PBEsol+DMFT gives SrCo2PAs in I4mm a largest lasting magnetic moment of any d shell in the paramagnetic regime of 0.262 Bohr magnetons and a maximum instantaneous local moment of a d shell of 1.408 Bohr magnetons.
PBEsol+DMFT predicts that a (11-20)-oriented AgNiS2 surface in No. 194 (film 5.0 angstroms in thickness) has a largest lasting magnetic moment of any d shell in the paramagnetic regime of 0.265 Bohr magnetons, a maximum instantaneous local moment of a d shell of 1.111 Bohr magnetons and a quasiparticle mass renormalisation of 1.357.
PBEsol+DMFT predicts that Co2Fe in No. 12 has a largest lasting magnetic moment of any d shell in the paramagnetic regime of 2.169 Bohr magnetons and a maximum instantaneous local moment of a d shell of 2.537 Bohr magnetons.
PBEsol+DMFT gives Ti-site vanadium in InNTiY2 in No. 123 (V doping level: 16.7%) a largest lasting magnetic moment of any d shell in the paramagnetic regime of 2.234 Bohr magnetons and a maximum instantaneous local moment of a d shell of 2.686 Bohr magnetons.
PBEsol+DMFT predicts that a Fe_Ni center in Co2NiRb2S4 in No. 69 (1 out of 4) has a largest lasting magnetic moment of any d shell in the paramagnetic regime of 2.087 Bohr magnetons and a maximum instantaneous local moment of a d shell of 2.320 Bohr magnetons.
PBEsol+DMFT gives OV8 in No. 136 a largest lasting magnetic moment of any d shell in the paramagnetic regime of 0.222 Bohr magnetons, a maximum instantaneous local moment of a d shell of 1.912 Bohr magnetons and a quasiparticle mass renormalisation of 1.348.
PBEsol+DMFT gives CCaNNi in No. 129 a largest lasting magnetic moment of any d shell in the paramagnetic regime of 0.026 Bohr magnetons, a maximum instantaneous local moment of a d shell of 0.829 Bohr magnetons and a quasiparticle mass renormalisation of 1.043.
PBEsol+DMFT gives a Si_Ga center in FeGaMnRu in No. 160 (1 out of 8) a largest lasting magnetic moment of any d shell in the paramagnetic regime of 2.838 Bohr magnetons and a maximum instantaneous local moment of a d shell of 3.161 Bohr magnetons.
PBEsol+DMFT gives a Ti_Ga center in GaGeMn in No. 129 (1 out of 8) a largest lasting magnetic moment of any d shell in the paramagnetic regime of 2.611 Bohr magnetons and a maximum instantaneous local moment of a d shell of 3.021 Bohr magnetons.
PBEsol+DMFT predicts that a (0001)-oriented AlFe2 surface in No. 164 (film 7.6 angstroms in thickness) has a largest lasting magnetic moment of any d shell in the paramagnetic regime of 2.261 Bohr magnetons and a maximum instantaneous local moment of a d shell of 2.509 Bohr magnetons.
PBEsol+DMFT predicts that Co2Cr in No. 63 has a largest lasting magnetic moment of any d shell in the paramagnetic regime of 0.237 Bohr magnetons, a maximum instantaneous local moment of a d shell of 2.035 Bohr magnetons and a quasiparticle mass renormalisation of 1.472.
PBEsol+DMFT predicts that Cu2FeInSe4 in No. 121 has a largest lasting magnetic moment of any d shell in the paramagnetic regime of 3.191 Bohr magnetons and a maximum instantaneous local moment of a d shell of 3.289 Bohr magnetons.
PBEsol+DMFT predicts that Al5Ti in No. 12 has a largest lasting magnetic moment of any d shell in the paramagnetic regime of 0.328 Bohr magnetons, a maximum instantaneous local moment of a d shell of 1.701 Bohr magnetons and a quasiparticle mass renormalisation of 1.169.
PBEsol+DMFT gives NbSnS2Se2 in P-3m1 a largest lasting magnetic moment of any d shell in the paramagnetic regime of 0.209 Bohr magnetons and a maximum instantaneous local moment of a d shell of 1.711 Bohr magnetons.
PBEsol+DMFT predicts that a (110)-oriented CoFeGaTi surface in No. 216 (film 4.1 angstroms in thickness) has a largest lasting magnetic moment of any d shell in the paramagnetic regime of 1.030 Bohr magnetons, a maximum instantaneous local moment of a d shell of 1.992 Bohr magnetons and a quasiparticle mass renormalisation of 2.021.
PBEsol+DMFT gives a neutral Pd_Si center (6-fold site) in AuPd2Si4 in No. 166 (supercell of 28 atoms) a largest lasting magnetic moment of any d shell in the paramagnetic regime of 0.027 Bohr magnetons and a maximum instantaneous local moment of a d shell of 0.789 Bohr magnetons.
PBEsol+DMFT gives Cl substituting for O in Ba2DyNbO6 in Fm-3m (16.7% Cl) a largest lasting magnetic moment of any d shell in the paramagnetic regime of 0.813 Bohr magnetons and a maximum instantaneous local moment of a d shell of 1.484 Bohr magnetons.
PBEsol+DMFT predicts that a S_P center (next to 3 Fe and 6 Ti) in FePTi in No. 189 (1 out of 9) has a largest lasting magnetic moment of any d shell in the paramagnetic regime of 0.398 Bohr magnetons and a maximum instantaneous local moment of a d shell of 1.736 Bohr magnetons.
PBEsol+DMFT gives CoIrTe2Y7 in No. 8 a largest lasting magnetic moment of any d shell in the paramagnetic regime of 0.165 Bohr magnetons, a maximum instantaneous local moment of a d shell of 1.459 Bohr magnetons and a quasiparticle mass renormalisation of 1.053.
PBEsol+DMFT gives Cr5CuSe8 in No. 119 a largest lasting magnetic moment of any d shell in the paramagnetic regime of 3.815 Bohr magnetons and a maximum instantaneous local moment of a d shell of 3.988 Bohr magnetons.
PBEsol+DMFT predicts that an Y_La center in CoLa2Ru3 in No. 166 (1 out of 8) has a largest lasting magnetic moment of any d shell in the paramagnetic regime of 0.741 Bohr magnetons and a maximum instantaneous local moment of a d shell of 1.618 Bohr magnetons.
PBEsol+DMFT predicts that a Zn_Co center in Co4IrZr in No. 216 (1 out of 16) has a largest lasting magnetic moment of any d shell in the paramagnetic regime of 0.654 Bohr magnetons and a maximum instantaneous local moment of a d shell of 1.556 Bohr magnetons.
PBEsol+DMFT gives the (110) surface of Co2PdNi2 in I4/mmm (5.4 Å film) a largest lasting magnetic moment of any d shell in the paramagnetic regime of 1.821 Bohr magnetons and a maximum instantaneous local moment of a d shell of 1.950 Bohr magnetons.
PBEsol+DMFT predicts that a (001)-oriented F8Ni2Pt surface in No. 12 (film 12.5 angstroms in thickness) (remark: not the ground state) has a largest lasting magnetic moment of any d shell in the paramagnetic regime of 1.935 Bohr magnetons and a maximum instantaneous local moment of a d shell of 1.953 Bohr magnetons.